Simulation summary

compound	space group	system	theory	surface energy [J/m2]	expt.
orthorhombic tridymite (SiO2)	C2221, orthorhombic	(110)-oriented surface, 4.4-Å-thick slab	GGA-PBE	0.51	SiO2 (phase not stated): mean surface energy = 0.287 J/m²